Computed values

amorphous SiO2 film surface with an areal OH density of 4.1/nm², reaction C10H23Si* + H2 → C10H24Si + H* at a full inhibitor layer of (dimethylamino)dimethyl(octyl)silane (bound by SiMe2(nOct)(NMe2) + H* → SiC10H23* + C2H7N; 2.8 per nm²), 1.45 nm² supercell, gas pressure 10 Pa / transition-state theory on optB88-vdW//r2SCAN+rVV10 (remark: r2SCAN+rVV10 missed its lab check on layers' densities and losses; one patch of a glass that a learned potential made; the reference surface relaxed to a lower form; the slab has a lower form) / Arrhenius desorption energy E_des of the gaseous product, T = 250 °C: 1.46 eV / 250 °C desorption rate constant of the gaseous product, as log10(k/s⁻¹): 5.3